Simulation summary

TASK predicts that oxygen vacancy near the a-Al2O3/a-In3GaZn2O8 interface (4.2 Å into the amorphous Al2O3 from interface 2, at a site bonded to 3 Al) (remark: one site in one model; one charge is only metastable; the same calculation in HSE06 missed its lab check) has a +1/0 trap level above the valence band edge of amorphous In3GaZn2O8 of 2.86 eV. TASK predicts that interstitial O atom in the vicinity of the a-HfO2/a-In3GaZn2O8 interface (5.9 Å into the amorphous HfO2 from interface 1, bonded to 2 Hf + 1 O at charge +2, bonded to 3 Hf at charge -2) (remark: one site in one model; a metastable level in HSE06; the glass itself may hold the carrier; the same calculation in HSE06 missed its lab check) has a 0/-1 trap level above the valence band edge of amorphous In3GaZn2O8 of 0.72 eV.